Calculations on a near-interfacial O_i defect in the SiO<sub>2</sub>-on-4H-SiC(1-100) structure (0.1 Å into the amorphous SiO2 from interface 2, bonded to 3 Si at charge +2, bonded to 2 Si at charge -2) with TASK (remark: one site in one model; its rebonding leaves an atom further out short of a bond; its depth differs with its charge; the same calculation in HSE06 missed its lab check) yield a 0/-2 CTL referenced to the 4H-SiC VBM of 2.52 eV.